formula  space group  functional  theoretical E_gap [eV]
Na10Mn13P12  Pmm2  r2SCAN  0.06
NiTa2Se2S3  Cmcm  HSE06  0.00
BaHgSn  P-6m2  r2SCAN  0.00
LaCoC2  Amm2  r2SCAN  0.00
Zn2InCr3O8  C2  r2SCAN  2.48
Hf3InN  Pm-3m  PBE  0.00
bismuth indate  Pna2_1  HSE06  4.15
CrVO3(OH)  Pc  r²SCAN+U  0.79